fergusonite LuNbO$_4$ (space group No. 15), biaxial ε$_∥$ = +1.5%, (001) plane; MACE-MPA-0 (machine-learned potential); strain energy per atom: 3.265 meV per atom; mean in-plane normal stress in the tension-positive convention: 2.670 GPa
chalcopyrite AgGaSe$_2$, under +1.12% shear between [001] and [110]; vdW-DF3-opt1; strain energy per atom: 0.174 meV per atom; shear stress: 0.209 GPa
AgCuCdSiTe$_4$ (space group No. 82), biaxial ε$_∥$ = +1.6%, (001) plane; r²SCAN; strain energy per atom: 2.411 meV per atom; mean in-plane normal stress in the tension-positive convention: 0.811 GPa
In$_4$Al$_3$P$_5$As$_2$ (space group No. 160), +1% uniaxial strain parallel to [11$\bar{2}$0]; r²SCAN; strain energy per atom: 0.758 meV per atom; uniaxial stress σ (positive in tension): 1.005 GPa
Cu$_2$CrSe$_4$ (space group No. 121), +2% uniaxial strain parallel to [001]; rev-vdW-DF2; strain energy per atom: 0.641 meV per atom; uniaxial stress σ (positive in tension): 0.548 GPa
Ag$_4$CuCl$_5$ (space group No. 160), biaxial ε$_∥$ = +2.4%, (0001) plane; GGA-PBEsol; strain energy per atom: 1.507 meV per atom; mean in-plane normal stress in the tension-positive convention: 0.499 GPa
C2H12F6N6Ti (space group C2/m), +2.4% biaxial strain in the (001) plane; rVV10; strain energy per atom: 2.498 meV per atom; mean in-plane normal stress in the tension-positive convention: 1.659 GPa
Mg$_4$S$_2$SeTe (space group No. 156), biaxial ε$_∥$ = +1%, (0001) plane; GGA-PBEsol; strain energy per atom: 1.081 meV per atom; mean in-plane normal stress in the tension-positive convention: 0.668 GPa
ZrIr2SiGe (space group I4mm), -3% uniaxial strain along [001]; PET-MAD-S 1.6 (machine-learned potential); strain energy per atom: 14.43 meV per atom; uniaxial stress σ (positive in tension): -9.191 GPa
Ti$_6$CoPt (space group No. 139), biaxial ε$_∥$ = +2%, (001) plane; HSE; strain energy per atom: 7.802 meV per atom; mean in-plane normal stress in the tension-positive convention: 4.266 GPa
Zn$_2$SiO$_4$-V (space group No. 74), biaxial ε$_∥$ = +3%, (001) plane; r²SCAN; strain energy per atom: 13.53 meV per atom; mean in-plane normal stress in the tension-positive convention: 6.836 GPa
Zr$_3$GeO$_8$ (space group No. 121), +1.6% uniaxial strain parallel to [001]; GGA-PBEsol; strain energy per atom: 2.315 meV per atom; uniaxial stress σ (positive in tension): 4.433 GPa
C$_9$H$_5$N (space group No. 2), biaxial ε$_∥$ = -1.5%, (001) plane; rVV10; strain energy per atom: 0.300 meV per atom; mean in-plane normal stress in the tension-positive convention: -0.335 GPa
1T-PtS$_2$, under +2.25% shear between [1$\bar{1}$00] and [0001]; r2SCAN+D3(BJ)-ATM; strain energy per atom: 0.578 meV per atom; shear stress: 0.421 GPa
PbGeSeO$_6$ (space group No. 149), -1.5% uniaxial strain parallel to [0001]; N12; strain energy per atom: 1.416 meV per atom; uniaxial stress σ (positive in tension): -1.868 GPa
LaYSbBi (space group No. 160), -2% uniaxial strain parallel to [11$\bar{2}$0]; PET-MAD-S 1.6 (machine-learned potential); strain energy per atom: 2.355 meV per atom; uniaxial stress σ (positive in tension): -1.103 GPa
Bi$_2$Si$_2$O$_7$ (space group No. 12), biaxial ε$_∥$ = -0.5%, (001) plane; MACE-MPA-0 (machine-learned potential); strain energy per atom: 0.353 meV per atom; mean in-plane normal stress in the tension-positive convention: -0.784 GPa
ε-FeSi (space group No. 198), biaxial ε$_∥$ = -4.5%, (110) plane; PET-MAD-S 1.6 (machine-learned potential); strain energy per atom: 65.39 meV per atom; mean in-plane normal stress in the tension-positive convention: -23.00 GPa
Co2NiAl (space group Fm-3m), +1.6% uniaxial strain along [111], other dimensions held; MEAM (force field); strain energy per atom: 3.350 meV per atom; uniaxial stress σ (positive in tension): 5.770 GPa
ZrMn$_2$Zn$_3$ (space group No. 123), biaxial ε$_∥$ = -2%, (001) plane; PET-OMat-S (machine-learned potential); strain energy per atom: 1.707 meV per atom; mean in-plane normal stress in the tension-positive convention: -0.766 GPa
Ga$_4$Al$_3$P$_3$Sb$_4$ (space group No. 160), biaxial ε$_∥$ = +0.8%, (0001) plane; GGA-PBEsol; strain energy per atom: 1.222 meV per atom; mean in-plane normal stress in the tension-positive convention: 1.038 GPa
S (space group No. 154), +1% uniaxial strain parallel to [0001]; r2SCAN+D3(BJ); strain energy per atom: 0.977 meV per atom; uniaxial stress σ (positive in tension): 1.415 GPa
Cu$_6$GaSb (space group No. 25), under +4.5% shear between [001] and [100]; PET-OMat-S (machine-learned potential); strain energy per atom: 4.287 meV per atom; shear stress: 2.220 GPa
ZnTe (space group No. 181), -3.6% (11$\bar{2}$0) biaxial strain, out-of-plane dimension fixed; PET-MAD-S 1.6 (machine-learned potential); strain energy per atom: 29.64 meV per atom; mean in-plane normal stress in the tension-positive convention: -5.485 GPa
pyrite-type PbO$_2$, biaxial ε$_∥$ = +1%, (001) plane; AM05; strain energy per atom: 1.518 meV per atom; mean in-plane normal stress in the tension-positive convention: 1.907 GPa
ZrCoSi (space group Pnma), +3% biaxial strain in the (100) plane; PET-OMAD-S (machine-learned potential); strain energy per atom: 23.34 meV per atom; mean in-plane normal stress in the tension-positive convention: 8.498 GPa
In$_7$Pb$_5$ (space group No. 25), biaxial ε$_∥$ = +1.5%, (001) plane; HISS (remark: doubtful); strain energy per atom: 1.501 meV per atom
In3Ga4SbAs6 (space group R3m), +2% biaxial strain in the (0001) plane, other dimensions held; GGA-PBEsol; strain energy per atom: 8.404 meV per atom; mean in-plane normal stress in the tension-positive convention: 2.579 GPa
CsInMo2O8 (space group P-3m1), -2.4% uniaxial strain along [11-20]; GGA-PBEsol; strain energy per atom: 2.153 meV per atom; uniaxial stress σ (positive in tension): -1.306 GPa
CuAu-ordered CuInS$_2$ (space group No. 115), +0.5% uniaxial strain parallel to [110]; MS2; strain energy per atom: 0.050 meV per atom; uniaxial stress σ (positive in tension): 0.206 GPa
AuNi$_2$InSn$_4$ (space group No. 164), biaxial ε$_∥$ = +1%, (11$\bar{2}$0) plane; PET-MAD-S 1.6 (machine-learned potential); strain energy per atom: 1.871 meV per atom; mean in-plane normal stress in the tension-positive convention: 1.407 GPa
Ag3CuSe2 (space group R32), -0.5% biaxial strain in the (11-20) plane; PET-OMAD-S (machine-learned potential); strain energy per atom: 0.285 meV per atom; mean in-plane normal stress in the tension-positive convention: -0.473 GPa